DFT results

* Ti3ZrSi4 (Pm, monoclinic), neutral Zr-on-Ti antisite (site 2 of 3), 32 atoms per supercell, pure elements as reference: DFT (LDA) (remark: doubtful: it includes the strain energy of another functional's geometry) formation energy E_f -0.4 eV
* Li4Cd2SiGeO8 (Pm), neutral O vacancy (site 4 of 6), 32-atom cell, from the pure elements: MACE-MPA-0+D3(BJ) (machine-learned potential) formation energy E_f 4.2 eV
* Na2ThF6 (P-62m), neutral Na vacancy, 27-atom cell, from the pure elements: MACE-MPA-0 (machine-learned potential) formation energy E_f 5.2 eV
* monoclinic ZrO2 (P21/c), neutral O vacancy (4-fold site), 24-atom cell, Zr-rich: DFT (LDA) (remark: doubtful: it includes the strain energy of another functional's geometry) formation energy E_f 1.0 eV